LaScGa₆ (space group P4/mmm, no. 123), Ga-site Sn (next to 8 Ga and 4 La), substituted fraction x = 1/24 by r2SCAN+SOC => ΔE_sub 0.09 eV
Nb₅W₃ (space group P4/mmm, no. 123) by PET-OMat-S (machine-learned potential) => single-crystal elastic constant C44 29.39 GPa, ν (Hill average) 0.406, polycrystalline P-wave velocity 4.659 km/s, transverse elastic wave velocity in the polycrystal 1.857 km/s, elastic Debye temperature θD 241.7 K
Cs₄Se₂Te₃S (space group P1, no. 1) by DFT-r2SCAN => cell volume per atom 43.5 Å^3/atom
TiMoAlC(11-20) slab (space group P6₃mc, no. 186), 7.5 Å thick layer by DFT-PBEsol => vacuum work function 3.70 eV
La2NiTiO6 (space group R-3), neutral Li interstitial, 30-atom cell by DFT-r2SCAN (remark: not the ground state) => calculated largest energy gap near the Fermi level 1.698 eV, calculated occupied-unoccupied gap 0.000 eV
NbWB (space group Cmcm, no. 63) by DFT-PBEsol => cell volume per atom 12.7 Å^3/atom
TiCoNiZn (space group I-4m2, no. 119) by DFT-r2SCAN => cell volume per atom 12.1 Å^3/atom
VCrIrSi (space group F-43m, no. 216), Si-site In, doped with 12.5% indium by DFT (LDA) => average DOS within approximately ±0.4 eV of the Fermi level 0.631 states/eV per atom
In₄GaAs₄Sb(100) slab (space group I-4m2, no. 119), 4.3 Å thick layer by r2SCAN+SOC (remark: doubtful: it includes the strain energy of another functional's geometry) => surface formation energy 0.44 J/m2
InAlPSb (space group P21/m), neutral In-on-Al antisite, 32-atom cell by DFT-PBEsol => mean radial displacement of the defect's first coordination shell (positive outward) 0.107 Å, max. displacement of host atoms 0.354 Å
HfTiSe₄ (space group P2/m, no. 10), Ti-site Sb, substituted fraction x = 1/4 by rVV10 => ΔE_sub 2.97 eV
Ag3Cu2InSn2 (space group Pm) by r2SCAN+D3(BJ)-ATM+SOC => average DOS within approximately ±0.4 eV of the Fermi level 0.306 states/eV per atom
Y₃AsS₂ (space group Immm, no. 71) by DFT-HSE06 (remark: doubtful: it includes the strain energy of another functional's geometry) => E_f -2.11 eV/atom
V4W4Sn (space group Imm2) by PET-OMAD-S (machine-learned potential) => transverse elastic wave velocity in the polycrystal 2.387 km/s, elastic Debye temperature θD 323.8 K
MnFe₃Co(010) slab (space group Imm2, no. 44), 3.5 Å thick layer by DFT-HSE06 => average DOS within approximately ±0.2 eV of the Fermi level 0.198 states/eV per atom, spin polarisation in the vicinity of the Fermi level 38.05 %
Ti₂RuAl₃ (space group P6₃/mmc, no. 194) by MACE-MPA-0 (machine-learned potential) => compression modulus 139 GPa